Simulation summary

Within r²SCAN+rVV10 with HSE06 band edges, cubic manganese sulfide (100)/orthorhombic germanium selenide (001) is found to have a valence offset (film less substrate) of -0.19 eV and a conduction offset (film less substrate) of 1.30 eV.
Within r²SCAN+rVV10 with HSE06 band edges, cubic silver hexafluoroantimonate (110)/cubic indium antimonide (110) is found to have a valence offset (film less substrate) of -2.75 eV.
Within r²SCAN+rVV10 with HSE06 band edges, cubic aluminum arsenide (110)/cubic zirconia(110) is found to have a valence offset (film less substrate) of 3.16 eV and a conduction offset (film less substrate) of 0.14 eV.
cubic lithium bromide (100)/orthorhombic La<sub>2</sub>TiO<sub>5</sub>(100) was studied in r²SCAN+rVV10 with HSE06 band edges, where its valence offset (film less substrate) equals 0.02 eV and its conduction offset (film less substrate) equals 1.06 eV.
cubic lead telluride (100)/monoclinic alumina(100) was studied in r²SCAN+rVV10 with HSE06 band edges, where its valence offset (film less substrate) equals 3.25 eV.
trigonal strontium metaantimonate (10-12)/cubic silver chloride (100) was studied in r²SCAN+rVV10 with HSE06 band edges, where its valence offset (film less substrate) equals -2.15 eV and its conduction offset (film less substrate) equals 0.34 eV.
Within r²SCAN+rVV10 with HSE06 band edges, monoclinic vanadium pentoxide (001)/trigonal Ge<sub>2</sub>As<sub>2</sub>Te<sub>5</sub>(0001) is found to have a valence offset (film less substrate) of -2.40 eV and a conduction offset (film less substrate) of -0.02 eV.
Within r²SCAN+rVV10 with HSE06 band edges, orthorhombic magnesium silicon nitride (010)/orthorhombic rhodium(III) oxide (100) is found to have a valence offset (film less substrate) of -0.77 eV and a conduction offset (film less substrate) of 2.25 eV.
Within r²SCAN+rVV10 with HSE06 band edges, R-3c FeBO3(0001) on P-3m1 SrMg2Bi2(0001) is found to have a valence offset (film less substrate) of -2.95 eV and a conduction offset (film less substrate) of 0.22 eV.
Within r²SCAN+rVV10 with HSE06 band edges, hexagonal gallium nitride (11-20)/rhombohedral manganese titanate (01-12) is found to have a valence offset (film less substrate) of -0.17 eV and a conduction offset (film less substrate) of -0.33 eV.
cubic gallium antimonide (100)/tetragonal InGaSb<sub>2</sub>(001) [zincblende (100)], lattice match 4 was studied in r²SCAN+rVV10 with dielectric-dependent hybrid r²SCAN band edges (remark: not checked against measurements), where its valence offset (film less substrate) equals -0.11 eV and its conduction offset (film less substrate) equals 0.41 eV.
Within r²SCAN+rVV10 with HSE06 band edges, I-42d SiO2(001) on Fm-3m BaTe(100) is found to have a valence offset (film less substrate) of -4.04 eV and a conduction offset (film less substrate) of 1.74 eV.
Within r²SCAN+rVV10 with HSE06 band edges, F-43m BP(110) on I41/a SrAu2O4(112) is found to have a valence offset (film less substrate) of 0.21 eV and a conduction offset (film less substrate) of -0.97 eV.
Within HSE06, tetragonal Ga<sub>2</sub>AsP(100) [zincblende (110)]/tetragonal copper indium sulfide (110) (remark: not checked against measurements) is found to have a valence offset (film less substrate) of 0.33 eV and a conduction offset (film less substrate) of 0.91 eV.
tetragonal calcium peroxide (001)/hexagonal gallium nitride (10-10) was studied in r²SCAN+rVV10 with HSE06 band edges, where its valence offset (film less substrate) equals -0.46 eV and its conduction offset (film less substrate) equals 1.45 eV.
Within r²SCAN+rVV10 with HSE06 band edges, tetragonal dysprosium oxytelluride (103)/tetragonal barium titanate (110) (remark: 4f levels left out) is found to have a valence offset (film less substrate) of 2.58 eV and a conduction offset (film less substrate) of 0.96 eV.
chalcopyrite magnesium germanium phosphide (101)/hexagonal beryllium oxide (10-10) was studied in r²SCAN+rVV10 with HSE06 band edges, where its valence offset (film less substrate) equals 4.10 eV and its conduction offset (film less substrate) equals -3.41 eV.
Within r²SCAN+rVV10 with HSE06 band edges, calcium ferrite-type strontium indate (100)/rhombohedral aluminum carbide (0001) is found to have a valence offset (film less substrate) of -2.02 eV and a conduction offset (film less substrate) of -0.68 eV.
Within r²SCAN+rVV10 with HSE06 band edges, cubic ruthenium diselenide (100)/tetragonal silver gallium sulfide (101) is found to have a valence offset (film less substrate) of -0.05 eV and a conduction offset (film less substrate) of -1.10 eV.
tetragonal lead titanate (100)/PbFCl-type lanthanum fluorosulfide (001) was studied in r²SCAN+rVV10 with HSE06 band edges, where its valence offset (film less substrate) equals 0.73 eV and its conduction offset (film less substrate) equals 1.24 eV.
Within r²SCAN+rVV10 with HSE06 band edges, B3 aluminum antimonide (110)/cubic cobalt chromite (110) is found to have a valence offset (film less substrate) of 1.89 eV and a conduction offset (film less substrate) of -0.41 eV.
Within r²SCAN+rVV10 with HSE06 band edges, gallium selenide (0001) [P6<sub>3</sub>/mmc]/antifluorite sodium oxide (111) is found to have a valence offset (film less substrate) of -0.62 eV and a conduction offset (film less substrate) of -2.42 eV.
Within r²SCAN+rVV10 with HSE06 band edges, tetragonal Cu<sub>2</sub>CdSiTe<sub>4</sub>(001)/tetragonal InGaSb<sub>2</sub>(001) [zincblende (100)] is found to have a valence offset (film less substrate) of -1.12 eV and a conduction offset (film less substrate) of -0.10 eV.
monoclinic arsenic telluride (100)/B1 lithium hydride (100) was studied in r²SCAN+rVV10 with HSE06 band edges, where its valence offset (film less substrate) equals 0.60 eV and its conduction offset (film less substrate) equals -2.70 eV.